Simulation summary

ZrTi2N3 (P-3m1) by PBE → E_f -1.7 eV per atom
BrCl2K3 (Immm) by PBE+D3(BJ) (remark: doubtful: it includes the strain energy of another functional's geometry) → E_f -2.1 eV per atom